According to DFT (r2SCAN), an added Ni atom in a-SiN:H (H content 20 at.%) (charge +1, mean over cells' lowest sites) (remark: this method missed its lab check; the glass is a bond-switching model) has a distance from Ni to its nearest atom of 1.78 Å. At the DFT (r2SCAN) level, Ni_Si at the Si core of the basal-plane 30° Shockley partial dislocation in SiC (space group P6_3mc) (4H polytype, Burgers vector 1/3⟨1-100⟩, line along ⟨11-20⟩, glide plane (0001), core structure: glide set, with its core atoms paired along the line, one defect per 12.3 Å of line) shows a distance from Ni to its nearest atom (at the core, charge 0) of 1.85 Å, a Löwdin charge of Ni (at the core, charge 0) of 0.84 e, a distance of its best site from the core's centre (charge 0) of 0.3 Å and an excess Voronoi volume of its best site in the clean core (charge 0) of 11.1 %.